Computed values

Within r2SCAN+rVV10, orthorhombic VOF (Pna21) is found to have a net magnetic moment of 0.7 μB per atom.
Within r²SCAN, orthorhombic InMnY (Pnma) is found to have a net magnetic moment of 0.0 μB per atom.
Within r2SCAN+D4, monoclinic PH4Cl5 (Cm) is found to have a net magnetic moment of 0.0 μB per atom.
Within r²SCAN, Li4Fe6O11 (P21) is found to have a net magnetic moment of 0.0 μB per atom.
Within GGA-PBE, monoclinic TaBaKSe4 (P21/m) is found to have a net magnetic moment of 0.0 μB per atom.
Within r²SCAN, MnPd(CN)2 (R-3m) is found to have a net magnetic moment of 0.0 μB per atom.
hexagonal Cu3Ca3AsP2 (P63/mmc) was studied in r2SCAN+rVV10, where its net magnetic moment equals 0.0 μB per atom.
Within r2SCAN+rVV10, orthorhombic CuSrO2Br (Cmcm) is found to have a net magnetic moment of 0.0 μB per atom.
trigonal FeMnFr2Cl6 (P-3m1) was studied in r2SCAN+U+rVV10, where its net magnetic moment equals 0.0 μB per atom.
Within r2SCAN+rVV10, monoclinic MnBr2 (P2/m) is found to have a net magnetic moment of 0.8 μB per atom.
NbBe2 (Fd-3m) was studied in r²SCAN, where its net magnetic moment equals 0.0 μB per atom.
Within r²SCAN, cubic BiAuCa2 (Fm-3m) is found to have a net magnetic moment of 0.0 μB per atom.
Ca2FeNbO6 (P21/c) was studied in r2SCAN+U, where its net magnetic moment equals 0.0 μB per atom.
Within HSE, rhombohedral PdGeF6 (R-3) is found to have a net magnetic moment of 0.0 μB per atom.
Within r2SCAN+rVV10, BaGaAlTe4 (P4/nbm) is found to have a net magnetic moment of 0.0 μB per atom.
Within r²SCAN, rhombohedral Be3N2 (R-3m) is found to have a net magnetic moment of 0.0 μB per atom.
BaPrNiO4 (P4/nmm) was studied in r²SCAN (remark: 4f moments left out; the magnetic order is undecided), where its net magnetic moment equals 0.1 μB per atom.
tetragonal Ir4LuB4 (P42/nmc) was studied in r²SCAN, where its net magnetic moment equals 0.0 μB per atom.
L21 CrRu2Si was studied in GGA-PBE, where its net magnetic moment equals 0.0 μB per atom.
Within HSE, cubic MgNaF3 (Pm-3m) is found to have a net magnetic moment of 0.0 μB per atom.
Within r2SCAN+rVV10, monoclinic InAu2Ag3Se4 (P21) is found to have a net magnetic moment of 0.0 μB per atom.
Within r2SCAN+rVV10, monoclinic NaOH·3H2O (Pc) is found to have a net magnetic moment of 0.0 μB per atom.
Within r²SCAN, Na2(N3)F (C2/c) is found to have a net magnetic moment of 0.0 μB per atom.
Within r2SCAN+U+rVV10, triclinic ordered VBr2.5Cl0.5 (P1) is found to have a net magnetic moment of 0.0 μB per atom.